First-principles data

## zinc-blende InP (space group F-43m, cubic), In-site Mg adjacent to a P antisite on the In site (Mg_{In}–P_{In}), charge +1, Cs symmetry, local vibrational mode: the 6th highest of 12 found about its light atoms, mostly of atoms other than the defect's P and Mg, in a phonon gap
DFT (r2SCAN) results
remark: further local modes may be missing
higher of the kinetic energy distribution (KED) fractions for the 2 phosphorus atoms 2.50 Å from the defect's magnesium: 0.03
squared amplitude of the normalised mass-weighted eigenvector on a P atom 2.50 Å from the defect Mg, smaller of 2 such values: 0.03

## (001)-oriented monoclinic HfO2 after surface hydroxylation (7.6 × 10¹⁴ OH/cm² in bridging sites), F atom (bonded to Mo; F-Mo 1.84 Å; one of 2 alike) of intact adsorbed MoF6, adsorption density 0.95 nm⁻²
r2SCAN on r2SCAN+rVV10 geometries results
remark: at best metastable, as a reacted form is lower; less sure, as electrons probably drifted into a level that the hole pulls down
final-state Bader charge of F, including the core-hole charge: 0.05 e
change in adsorbate Bader electron population from the ground state to the core-hole state (overestimates electron transfer): 0.32

## pristine AlN(10-10), ordered monolayer of the carboxylic acid C12H24O3 (R-COOH → RCOO* + H*, R = 11-hydroxyundecyl, H* on a surface anion)
rev-vdW-DF2 results
remark: not checked against measurements; a small difference, which magnifies errors
ΔE per added molecule (2.59 → 3.24 molecules/nm², ΔE < 0 favorable): -5.6 eV
ΔE per added molecule (3.24 → 4.32 molecules/nm², ΔE < 0 favorable): -3.6 eV

## amorphous oxide with a metal composition of In:Ga:Zn = 1:3:6, Ga atom (bonded to 4 O at 1.83 to 1.89 Å), pristine structure from quench run 7
LAK on r2SCAN geometries results
remark: such values missed their lab check; a learned potential made the glass
⁷¹Ga C_Q: 8.4 MHz

## Si(100)-(2×1), with one Br on each dimer atom, etch step (*Si)2SiBr2 + Br2(g) → (*Si)SiBr3 + *SiBr (Br2 breaking the Si-Si back bond; once the site has reacted with 1 Br2), 1.18 nm² cell
RPBE//r2SCAN+rVV10 results
remark: not checked against measurements; a ligand bridges two atoms, which the equation doesn't show; includes the strain of a crowded layer; one ligand starts as a bridge to another atom; other bonds change too
reaction energy from the separated reactants to the product: 0.28 eV

## Ga-Zn-O in the amorphous phase (Ga:Zn at. ratio 5:1), Zn atom (bonded to 3 O; 3.92 Å from the defect) at an O vacancy holding one H (charge +1; as H on metal; the missing O was bonded to 3 Ga; nearest metals Ga at 1.7 Å, Ga at 1.8 Å, Ga at 2.6 Å, Ga at 3.3 Å and Ga at 3.4 Å)
DFT (r2SCAN) results
remark: such values missed their lab check; a learned potential made the glass; includes a lasting rearrangement of the glass
C_Q(⁶⁷Zn): 34.3 MHz
ηQ: 0.87

## the gas-phase ligand exchange HfHCl3 + SiH4 → HfH2Cl2 + SiH3Cl
PW6B95-D3(BJ)//ωB97X-D3(BJ) results
remark: not checked against measurements
ΔHr(T = 298 K): 126.2 kJ/mol

## NiCl adsorbed on Al/Ni-terminated NiAl(110) precovered with 5.3 C2H5 per nm², 0.94 nm² cell
rev-vdW-DF2 results
remark: this method missed its lab check on clean surfaces; an adsorbed state may be short-lived; the layer has a lower arrangement that the search missed
formation energy with Ni(s), HCl(g) and H2(g) as reference states: -0.90 eV
ΔE_ads relative to the clean surface (positive = weaker adsorption): -0.42 eV

## entrance-channel complex of the gas-phase WBr5 + PH3 → W(PH2)Br4 + HBr protolysis, spin multiplicity 2
ωB97X-D3(BJ) results
length of the W–Br bond that is cleaved in the reaction: 2.46 Å
Mayer bond order of the reaction's scissile W–Br bond: 1.05
length of the H–P bond that is cleaved in the reaction: 1.40 Å
Mayer bond order of the reaction's scissile H–P bond: 0.95
tungsten–phosphorus distance for the bond that the reaction forms: 2.54 Å
Mayer bond order (MBO) of the W–P bond created during the reaction: 0.69

## atomic Si adsorbed on Ni-terminated δ-Ni2Si(100) (axes b < a < c) precovered with 13.4 Si per nm², periodic surface cell of 1.05 square nanometres
optB88-vdW//rev-vdW-DF2 results
remark: the same calculation in rev-vdW-DF2 missed its lab check on clean surfaces; the surface itself rearranges
ΔE_ads relative to the clean surface (positive = weaker adsorption): 0.42 eV

## CH3CH2OH(ad) → CH3CHOH(ad) + H(ad) on EtCp/Ir(111) (EtCp precoverage 1.9 × 10¹⁴ cm⁻²), periodic surface cell of 1.61 square nanometres
r2SCAN+rVV10//rev-vdW-DF2 results
remark: the same calculation in rev-vdW-DF2 missed its lab check on clean surfaces' barriers
activation energy from the adsorbed reactant: 0.63 eV
Ea of the reverse step, with the products adsorbed apart as the reference: 0.78 eV

## NZr (space group Fm-3m, cubic), migration of the B interstitial, host N pushed off its site and replaced by B in the relaxed initial state
PBEsol + harmonic transition-state theory on rescaled r2SCAN geometries and vibrations results
remark: not checked against measurements; most of the impurity would be trapped at vacancies, so a measured diffusivity would be lower
base-10 logarithm of the diffusivity D (m²/s) at 100 °C: -38.7
base-10 logarithm of the diffusivity D (m²/s) at 400 °C: -24.2
base-10 logarithm of the diffusivity D (m²/s) at 800 °C: -17.6
Arrhenius activation energy Ea of diffusion at 400 °C: 2.39 eV
log₁₀ of the diffusivity prefactor in m²/s at 400 °C: -6.3